We ran GGA-PBEsol on B2 GaRu (space group Pm-3m) and found that its density of states within about 0.2 eV of the Fermi level is 0.945 states/eV per atom, its mean Fermi velocity is 4.609 10⁵ m/s, its Drude plasma energy (mean over directions) is 7.329 eV and its resistivity times mean free path, ρλ (mean over directions) is 5.806 10⁻¹⁶ Ω m².